PdTa₂Te₆ (C2/m, No. 12), neutral point defect Pd_Te (site 3 of 3), 27-atom cell by SCAN+rVV10 => DOS near EF (about ±0.4 eV) 0.330 states/eV per atom
Cu₄Al (P2₁3, No. 198) by optB88-vdW => DOS near EF (about ±0.4 eV) 0.298 states/eV per atom
La₂Ni₂GeAs (P6̄m2, No. 187), point defect Ca_La, 1 in 8 by DFT-HSE06 => DOS near EF (about ±0.4 eV) 0.463 states/eV per atom
CrSnO₂ (P6₃/mmc, No. 194), neutral point defect Crᵢ, 32-atom cell by r²SCAN+rVV10 => DOS near EF (about ±0.4 eV) 0.158 states/eV per atom, spin polarisation in the vicinity of the Fermi level 16.38 %, cell spin magnetic moment 27.3 μ_B, maximum spin magnetic moment on a single atom 2.905 μ_B
Mg₂YAu (F4̄3m, No. 216) by DFT-r2SCAN => DOS near EF (about ±0.4 eV) 0.459 states/eV per atom
MgSc₂Zn (Fm3̄m, No. 225) by TM => DOS near EF (about ±0.4 eV) 0.900 states/eV per atom
InGa₅N₅As (Cm, No. 8), point defect Sn_Ga (site 2 of 5), 1 in 15 by DFT-PBEsol => DOS near EF (about ±0.4 eV) 0.085 states/eV per atom
Hf₂Pd₉Sn (P4/mmm, No. 123), point defect Ta_Hf, 1 in 4 by DFT-HSE06 => DOS near EF (about ±0.4 eV) 0.227 states/eV per atom
tetragonal perovskite SrNbO₃ (I4/mcm, No. 140) by LAK => DOS near EF (about ±0.4 eV) 0.283 states/eV per atom
Pt₄Pd₇Ni (P3̄m1, No. 164), point defect Co_Pd (site 3 of 4), 14.3% Co by TM => DOS near EF (about ±0.4 eV) 1.488 states/eV per atom, spin polarisation in the vicinity of the Fermi level -15.02 %, cell spin magnetic moment 3.272 μ_B, maximum spin magnetic moment on a single atom 1.945 μ_B
TiRuAl₅ (P4/mmm, No. 123), point defect Nb_Ti, 1 in 4 by r²SCAN-L => DOS near EF (about ±0.4 eV) 0.421 states/eV per atom
ZrTiSe₂Te₂ (P3m1, No. 156), neutral point defect v_Te (next to 3 Zr), 24-atom cell by r²SCAN+D3(BJ) => DOS near EF (about ±0.4 eV) 0.519 states/eV per atom
Nb3Mo2 (I4/mmm), Ti substituting for Mo, 1 in 10 by r²SCAN+SOC => DOS near EF (about ±0.4 eV) 0.902 states/eV per atom
Zr₄NiGa (I422, No. 97), neutral point defect Ni_Zr, 24-atom cell by r²SCAN+rVV10 => DOS near EF (about ±0.4 eV) 1.021 states/eV per atom
In₆N₂P₃Sb (Pm, No. 6), point defect Ge_P (site 3 of 3), 1 in 6 by r²SCAN+SOC => DOS near EF (about ±0.4 eV) 0.144 states/eV per atom
HfZrTi₃N₅ (I4mm, No. 107), neutral point defect Ti_Hf, 50-atom cell by r²SCAN+SOC => DOS near EF (about ±0.4 eV) 0.415 states/eV per atom
Nb2Zn3Ga (R-3m), neutral Zn vacancy, 24-atom cell by DFT-r2SCAN => DOS near EF (about ±0.4 eV) 0.488 states/eV per atom
SnSi6C4Ge3 (P1) by r²SCAN+SOC => DOS near EF (about ±0.4 eV) 0.130 states/eV per atom
ZrNbSb (Pnma, No. 62), neutral point defect v_Nb, 24-atom cell by DFT-r2SCAN => DOS near EF (about ±0.4 eV) 0.472 states/eV per atom
RhPt₅In₂ (Pbam, No. 55), neutral point defect v_Pt (site 3 of 3), 32-atom cell by WC => DOS near EF (about ±0.4 eV) 0.814 states/eV per atom
Sr₂TiRuO₆ (Fm3̄m, No. 225), point defect K_Sr, 1 in 8 by r²SCAN+rVV10 => DOS near EF (about ±0.4 eV) 0.184 states/eV per atom, spin polarisation in the vicinity of the Fermi level -96.74 %, cell spin magnetic moment 9 μ_B, maximum spin magnetic moment on a single atom 1.367 μ_B
La2Pt3AgSi4 (P-4m2) by DFT-PBEsol => DOS near EF (about ±0.4 eV) 0.431 states/eV per atom
Sr2Pd4InAs3 (C222), La substituting for Sr, 1 in 6 by optB88-vdW => DOS near EF (about ±0.4 eV) 0.536 states/eV per atom
KBa₃Ru₂O₉ (P3̄m1, No. 164), point defect P_O (5-fold site), 1 in 18 by DFT-r2SCAN (remark: not the ground state) => DOS near EF (about ±0.4 eV) 0.345 states/eV per atom, spin polarisation in the vicinity of the Fermi level 88.53 %, cell spin magnetic moment 9 μ_B, maximum spin magnetic moment on a single atom 1.429 μ_B
ZnGa₃Al₁₂ (P4/mmm, No. 123), neutral point defect v_Ga (site 2 of 2), 32-atom cell by DFT-PBEsol => DOS near EF (about ±0.4 eV) 0.410 states/eV per atom
Ti₅In₃ (Cmmm, No. 65), neutral point defect v_In (next to 2 In and 10 Ti), 32-atom cell by DFT-HSE06 => DOS near EF (about ±0.4 eV) 0.808 states/eV per atom
YCuAl₂ (C2/m, No. 12), point defect La_Y (20-fold site), 1 in 9 by HSEsol => DOS near EF (about ±0.4 eV) 0.430 states/eV per atom
La₂PTe (R3̄m, No. 166), point defect Se_Te, 1 in 7 by DFT-PBEsol => DOS near EF (about ±0.4 eV) 0.415 states/eV per atom
YZnFeO₆ (P312, No. 149) by DFT-PBEsol (remark: doubtful) => DOS near EF (about ±0.4 eV) 0.816 states/eV per atom, spin polarisation in the vicinity of the Fermi level 11.23 %, ΔH_mix relative to YZn₂O₆ (P3̄1m) and YFe₂O₆ (P3̄1m) -62.98 meV per atom
Ti₅TaSb₂ (P4̄m2, No. 115), neutral point defect Ta_Sb, 32-atom cell by DFT-HSE06 => DOS near EF (about ±0.4 eV) 0.942 states/eV per atom
TaTiMoPt (I4/mmm, No. 139) by OFR2 => DOS near EF (about ±0.4 eV) 0.715 states/eV per atom
HfCrSi (Pnma), Ta substituting for Hf, 1 in 8 by HISS => DOS near EF (about ±0.4 eV) 0.282 states/eV per atom